Calculations on BaCa5Ga2O2 in I4/mmm with DFT-r2SCAN yield a ρ_calc of 3.631 g/cm³, an avg. NN distance r_NN of 2.618 Å, a unit cell dimension a of 6.735 Å, a lattice parameter c of 10.27 Å, an average distance between Ca and its 2 nearest neighbours of 2.393 Å and an average distance between Ba and its 2 nearest neighbours of 2.708 Å.

Calculations on SnZn6O8 in Fm-3m with DFT-PBEsol (remark: doubtful) yield a mean electronic dielectric constant ε_∞ of 5.008 and a mean long-wavelength refractive index of 2.238.

Calculations on CaBa3Se4 in P4/mmm (under uniaxial strain of -3% in the [110] direction) with DFT-PBEsol yield an E_strain of 9.846 meV per atom and a uniaxial normal stress (compression negative) of -3.384 GPa.

Calculations on CdCaSe2 in R-3m with DFT-PBEsol yield a volume per atom of 23.9 Å³/atom.

Calculations on AgNi5 in P4/mmm with PET-OMat-S (machine-learned potential) yield a volume per atom of 11.9 Å³/atom.

Calculations on Ru3Ni3Co2 in Immm with DFT-r2SCAN yield a volume per atom of 11.8 Å³/atom.

Calculations on SrMg2N2 in P-3m1 (-1.5% uniaxial strain along [1-100]) with DFT-PBEsol yield an E_strain of 1.815 meV per atom and a uniaxial normal stress (compression negative) of -2.560 GPa.

With WC, we obtain for CsRbI2Se6 in Pm a calculated smallest direct gap of 0.176 eV.